With PET-OMat-S (machine-learned potential), we obtain for Cs4TiGeCl12 (R-3m) (remark: without LO-TO splitting) a highest zone-center phonon frequency of 340 cm⁻¹.

Calculations on InGaAlSb3 (No. 44) (-2% biaxial strain in the (100) plane) with DFT-PBEsol yield a lowest optical phonon at the zone centre (negative if imaginary) of 35.84 cm⁻¹.

With DFT-PBE, we obtain for ScBiO3 (R3c) a computed smallest direct gap of 3.062 eV.

With DFT-PBEsol, we obtain for a two-dimensional (2D) nanosheet of SnHfSSe3 (remark: doubtful) a work function of 5.84 eV.